DFT results

| Crystal | Case | Theory | Remark | Result |
|---|---|---|---|---|
| clean α-Al2O3(0001) surface | surface O atom (bonded to 3 Al, and to Mo of the adsorbate; 0.1 Å below the adsorbate-free surface's top heavy atom) beside the adsorbed product of the step MoF6 → MoF5* + F*, surface coverage 0.73 nm⁻² | HSE06 ΔSCF on r²SCAN+rVV10 geometries | its lab check passed, but had no case like this; the product may have lower forms; less sure, as electrons probably drifted into a level that the hole pulls down | core-level O 1s binding energy (from the vacuum level of the adsorbate-free surface, calibrated to one measured line) 536.13 eV; core-level O 1s binding-energy shift (relative to the substrate's own line) 0.89 eV |
| α-quartz SiO2(0001) with 9.7 geminal silanols per nm² | surface O atom (bonded to H, and to F of the adsorbate; donating an H bond to O; 1.6 Å above the adsorbate-free surface's top heavy atom) beside reacted F2 (split into FHO (with OH from the slab, with no bond to the surface) and F (on Si)), coverage 0.70 per nm² | r²SCAN ΔSCF on r²SCAN+rVV10 geometries | its lab check passed, but had no case like this; other products may be lower; less sure, as electrons probably drifted into a level that the hole pulls down | core-level O 1s binding energy (from the vacuum level of the adsorbate-free surface, calibrated to one measured line) 540.40 eV; core-level O 1s binding-energy shift (relative to the substrate's own line) 2.39 eV; final-state (screening) part of the O 1s shift (relative to the substrate's own line) 0.20 eV |
| adsorbate-free Cu(111) | O atom (bonded to H and O, and to Cu of the surface) of intact adsorbed H2O2, surface coverage 1.14 nm⁻² | PBEsol ΔSCF on r²SCAN+rVV10 geometries | at best metastable, as a reacted form is lower | core-level O 1s binding energy (from the Fermi level, calibrated to one measured line) 533.01 eV |
| bare, unpassivated amorphous InGaZnO4 | surface O atom (bonded to 2 Ga, and to Zn of the adsorbate; 0.4 Å below the adsorbate-free surface's top heavy atom) beside intact adsorbed ZnEt2, surface coverage 0.86 nm⁻² | PBEsol ΔSCF on r²SCAN+rVV10 geometries | its lab check passed, but had no case like this; one small patch, and a learned potential made the glass; at best metastable, as a reacted form is lower | core-level O 1s binding energy (from the vacuum level of the adsorbate-free surface, calibrated to one measured line) 536.56 eV; core-level O 1s binding-energy shift (relative to the substrate's own line) 0.48 eV |